compound; symmetry; system; functional; remark; result
Ge in place of one Si atom 0.6 Å below the Si-terminated hexagonal MoSi2(10-11) surface; -; -; rev-vdW-DF2; -; "height of Ge above the clean surface's top atoms -0.38 Å; displacement of Ge from the lattice site 0.20 Å; distance from Ge to the nearest Si 2.60 Å; distance from Ge to the nearest Mo 2.65 Å; Bader charge of Ge -0.10 e; largest displacement of a host atom 0.03 Å"
third transition state in the aqueous cleavage of the Si-H bond of Si(GeH3)(SiH3)(OH)-H (a cluster model of SiGe) by F⁻; -; "3 further explicit waters, etchant at 1 mol/L, associative path; at this point: 2 H transfers"; B3LYP-D4/C-PCM; -; "Si-H distance (bond to the leaving group) 4.335 Å; magnitude of the imaginary frequency 1219 cm-1"
gas-phase reaction Ru(allyl)2(cod) + NH3 → Ru(allyl)(NH2)(cod) + propene; -; cod: 1,5-cyclooctadiene; CCSD(T)//PBE0-D3(BJ); "not checked against measurements; the barrier from the reactants' complex may be much higher"; activation enthalpy at 298 K (one step, from separated reactants) 161.8 kJ/mol
tantalum disilicide; P6_222; substitutional Ru impurity at the Ta site; optB86b-vdW on r2SCAN geometries; not checked against measurements; solution energy (against bulk Ru and bulk Ta) 0.74 eV
gas-phase dissociative ionization e⁻ + SiCl(OMe)3 → Si(OMe)3 + Cl⁺ + 2 e⁻; -; -; PBE0-D3(BJ)//ωB97X-D3(BJ); not checked against measurements; thermochemical threshold energy at 0 K 18.03 eV
SnPt2Sc; Fm-3m; r²SCAN geometry; PBEsol + Boltzmann transport with a constant relaxation time; "the same calculation in r2SCAN missed its lab check on Hall coefficients for a constant mean free path; the lattice has imaginary phonons at 295 K in one or more functionals"; ordinary weak-field Hall coefficient at 295 K (negative if electron-like) 0.982 ×10⁻¹⁰ m³/C
Si2 adsorbed on Al/Co-terminated CoAl(110); -; -; optB88-vdW//rev-vdW-DF2; the same calculation in rev-vdW-DF2 missed its lab check; formation energy (against SiH4(g) and H2(g)) -1.08 eV
aqueous conversion of [Y(C6H5O7)(H2O)5] (dodecahedral, singlet, ligand bound by 1 alcohol OH and 2 carboxyl O, protonated at coordinated alcohol O) to [Y(C6H5O7)(H2O)6] (capped square antiprismatic, singlet, ligand bound by 1 alcohol OH and 2 carboxyl O, protonated at coordinated alcohol O); -; "balanced by liquid water; ligand, in any protonation state: citrate"; ωB97M-V/SMD//B3LYP-D4 with no outer waters; not checked against measurements; standard Gibbs energy change at 25 °C 15.0 kJ/mol
clean Cu(111); -; "RuO4 adsorbed on a full inhibitor layer of trichloro(propyl)silane (bound by Si(nPr)Cl3 → SiC3H7Cl2* + Cl*; 2.0 per nm²), surface cell area 1.48 nm²"; transition-state theory on optB88-vdW//r2SCAN+rVV10; "not checked against measurements; it binds more strongly between the inhibitors; with estimated vibrations"; "Arrhenius activation energy of molecular desorption (250 °C) 0.57 eV; log10 of the rate constant of molecular desorption in s⁻¹ (150 °C) 8.6; log10 of the rate constant of molecular desorption in s⁻¹ (250 °C) 9.9; log10 of the rate constant of molecular desorption in s⁻¹ (350 °C) 10.8"
amorphous InGaZnO4 cooled from the melt at 270 K/ps; -; "O atom (bonded to 2 In and 2 Ga; 3.30 Å from the defect) at an O vacancy holding two H (charge +2; as one H on metal and a hydroxyl; the missing O was bonded to 1 In, 1 Ga and 2 Zn; nearest metals Ga at 1.8 Å, Zn at 2.1 Å, In at 2.3 Å, Zn at 2.5 Å and Zn at 3.3 Å)"; r²SCAN; "such values missed their lab check; a learned potential made the glass"; "quadrupole coupling C_Q of ¹⁷O 2.59 MHz; field-gradient asymmetry η 0.70"
Ru(0001) with one hcp-bound O atom per four top-layer Ru atoms (2×2 periodicity); -; "surface Ru atom (bonded to 9 Ru, and to N of the adsorbate; 1.1 Å below the adsorbate-free surface's top heavy atom) beside intact adsorbed HNMe2, 0.99 nm⁻² coverage"; r2SCAN+rVV10; -; "shortest bond length Ru-Ru 2.61 Å; longest bond length Ru-Ru 2.72 Å; bond length Ru-N (to the adsorbate) 2.29 Å"
a-In–Ga–Zn–O with cation ratio In:Ga:Zn = 2:1:2; -; "In atom (neighbours O at 2.06, 2.08, 2.13, 2.20 and 2.28 Å; nearest metal Zn at 3.10 Å; 2.53 Å from the defect) at interstitial H (charge +1; as a hydroxyl; nearest metals In at 2.5 Å, Zn at 2.7 Å, In at 2.8 Å, Ga at 2.9 Å and In at 3.1 Å)"; HSE06 ΔSCF on r2SCAN geometries; "not checked against measurements; a learned potential made the glass; without the cell's charged background, about 0.2 eV higher per unit of positive charge"; core-level In 3d binding-energy shift (relative to its element's mean in the defect-free film) 0.42 eV
a-SiO2 (4.1 OH/nm²); -; "band of the O-H stretch of hydrogen-bonded OH bonded to Si (the higher in wavenumber of 2 such; one mode per cell) at the reacting site before the step O-H* + O-SiH3* → (O)2SiH2* + H2 (earlier: SiH3(NiPr2) binds at O-H and loses NiPr2 as HNiPr2), 1.5 nm² surface cell"; PBEsol; "not checked against measurements; one small patch, and a learned potential made the glass; rough, from few k-points"; infrared intensity (per cell, summed over both in-plane directions) 600 km/mol
amorphous Al2O3 surface with an OH density of 7.2 nm⁻²; -; "reaction O-H* + MoO2Cl2 → O-MoO2Cl* + HCl at a full inhibitor layer of CF3COOH (bound by CF3COOH + OH* → C2O2F3* + H2O; 3.6 per nm²), surface cell area 1.11 nm²"; r2SCAN+rVV10; "an unconfirmed saddle; one patch of a glass that a learned potential made; the slab has a lower form"; "reacting H-Cl distance at the transition state 1.38 Å; reacting Mo-O distance at the transition state (shorter of two) 2.01 Å; reacting Mo-O distance at the transition state (longer of two) 2.99 Å; reacting O-H distance at the transition state 1.49 Å; reacting Mo-Cl distance at the transition state 2.80 Å"
Gd-doped rocksalt AlN with 8.33% of the cation sites substituted; -; zero pressure, one Al44Gd4N48 SQS; r²SCAN; the same calculation in r2SCAN+rVV10 missed its lab check; energy relative to the wurtzite phase 421.0 meV per formula unit
isolated neutral Tc–Ta atom pair; -; lowest electronic state found, relative to the separated-atom limit; scalar-relativistic r2SCAN; not checked against measurements; "interaction energy (0.35 Å apart) 10470.7 eV; interaction energy (0.4 Å apart) 7164.8 eV; interaction energy (0.45 Å apart) 5003.6 eV; interaction energy (0.5 Å apart) 3512.7 eV; interaction energy (0.6 Å apart) 1851.9 eV; interaction energy (0.7 Å apart) 1050.5 eV"
single Cl-for-O substitution in an amorphous oxide with cation composition In:Ga:Zn = 1:1:2; -; mean over sites, Fermi level at the conduction band minimum, against ½Cl2 and ½O2; HSE06; "a learned potential made the glass; not checked against measurements"; formation energy (charge +1) 1.67 eV
intermediate in the aqueous cleavage of the Si-O bond of Si(OH)3-OGe(OH)3 (a cluster model of SiGe's oxide) by F⁻; -; "3 further explicit waters, etchant at 1 mol/L, associative path; at this point: adduct"; ωB97M-V/SMD//B3LYP-D4; -; "Si-O Wiberg bond order (bond to the leaving group) 0.52; intrinsic atomic orbital charge on the central Si 1.90 e; intrinsic atomic orbital charge on the leaving O -0.97 e; Si-F Wiberg bond order (new bond) 0.48"
near-interface H interstitial in the o-Hf0.5Zr0.5O2(100)/a-SiO2 stack; -; 4.1 Å into the orthorhombic Hf0.5Zr0.5O2 from interface 1, bonded to 1 O at charge +1, bonded to 1 Hf + 1 Zr at charge -1; HSE06; "one site in one model; this method missed its lab check; includes rebonding"; mass-weighted displacement ΔQ between the charge states (+1/-1) 8.1 amu^½ Å
N_O defect in a-In-Ga-O (In/Ga = 1/1); -; parent site O, CN = 3: Ga (1.83 Å), In (2.11 Å), In (2.16 Å); r²SCAN; "a learned potential made the glass; not checked against measurements, and a related check on crystals missed; a single hole may be bound too weakly; one site in one model"; "transition level below conduction band (+1/0) 0.83 eV; transition level below conduction band (0/-1) 0.48 eV; transition level above valence band (+1/0) 0.65 eV; transition level above valence band (0/-1) 1.00 eV"
one Ti atom on free-standing monolayer 1H-WSe2 with a vacancy of one W and three of its Se neighbours (cut from the upper face); -; where it lands from below; r2SCAN+rVV10; -; "Bader charge of Ti 1.39 e; Hirshfeld moment of Ti 0.37 μB; net spin moment 2 μB; shortest Ti-Se distance 2.44 Å; shortest Ti-W distance 3.08 Å"
1T-hafnium disulfide; -; Zn at an interstitial site; r2SCAN+rVV10 with HSE06 band edges; "a further charge may be stable; a lower state may be missing"; "highest stable charge 2 e; lowest stable charge 0.00 e"
gas-phase electron-impact dissociative ionization e + AsH2I → AsH2⁺ + I + 2e; -; -; B2GP-PLYP-D3(BJ)//ωB97X-D3(BJ); not checked against measurements; thermochemical threshold energy at 0 K 11.37 eV
amorphous In-Ga-Zn oxide (In:Ga:Zn = 4:2:3); -; Zn atom (bonded to 5 O at 2.00 to 2.26 Å), defect-free, quenched sample 5; HSE06 on r2SCAN geometries; "such values missed their lab check; a learned potential made the glass"; quadrupole coupling C_Q of ⁶⁷Zn 21.2 MHz
the gas-phase dissociative ionization e⁻ + AlH3(NMe3) → AlH3 + NMe3⁺ + 2 e⁻; -; -; ωB97M-V//ωB97X-D3(BJ); not checked against measurements; thermochemical threshold energy at 0 K 9.09 eV
LaNi2AsN; Cmcm; r2SCAN structure, axes a < c < b; r2SCAN + spin-orbit coupling; -; ballistic conductance per area (across the (111) plane) 0.525 ×10¹⁵ S/m²
zinc-blende aluminum arsenide; F-43m; substitutional C impurity at the Al site, q = +1, defect density 1×10²⁰ cm⁻³, RTA at 300 K, without phonon-carrier scattering; HSE06 (partly with r2SCAN force constants) + T-matrix and Boltzmann transport; "the same calculation in r2SCAN missed its lab check on dopants that give free carriers; the defect's scattering is probably a little low"; "phonon frequency (below which 50% of the heat is carried) 1.7 THz; phonon mean free path (below which 50% of the heat is carried) 490 nm"
splitting of chemisorbed CH3 into adsorbed CH2 and a hydrogen adatom on Si-terminated WSi2(112) with the tetragonal structure; -; -; harmonic transition-state theory on RPBE//rev-vdW-DF2; the surface itself rearranges; "log10 of the forward rate constant in s⁻¹ (200 °C) -5.4; log10 of the forward rate constant in s⁻¹ (300 °C) -2.3; log10 of the forward rate constant in s⁻¹ (400 °C) -0.1; log10 of the backward rate constant in s⁻¹ (300 °C, per site at unit coverages) 2.9"
the gas-phase dissociation GeMe(OMe)3⁺ → Ge(OMe)3⁺ + CH3; -; -; ωB97M-V//ωB97X-D3(BJ); not checked against measurements; dissociation energy at 0 K 1.32 eV
Al3Lu; Pm-3m; interstitial Al; PBEsol; the same calculation in r2SCAN missed its lab check on diffusion in compounds; "migration barrier 0.08 eV; activation energy of diffusion, formation plus migration (stoichiometric crystal at 300 °C) 2.20 eV"
bare Re(0001); -; etch step HF(g) → F (on 3 Re) + H (on 3 Re) (HF breaking its H-F bond), 1.05 nm² cell; r2SCAN+rVV10; -; "zero-point correction to the activation barrier (from the adsorbed state) -0.13 eV; zero-point correction to the transition-state energy (relative to the separated reactants) -0.10 eV; zero-point correction to the adsorption energy before reaction 0.03 eV; zero-point correction to the reaction energy (from the separated reactants to the product) -0.01 eV"
TiN(111) with θ(O) = 1 at the next N sites and θ(H) = 1/3 on top of the O; -; "reaction SiMe2(NMe2)2 → SiC6H18N2(H)* (in which the surface's O-H bond parts, with what it took from the surface in brackets; SiMe2(NMe2)2 = bis(dimethylamino)dimethylsilane), surface cell area 0.93 nm²"; RPBE//r2SCAN+rVV10; not checked against measurements; reaction energy (from the separated reactants to the adsorbed products) 0.09 eV